DFT results

## tetragonal Al$_{22}$CuFe$_{11}$ (space group P4/mmm)
r2SCAN meta-GGA results
volume per atom: 12.6 Å3/atom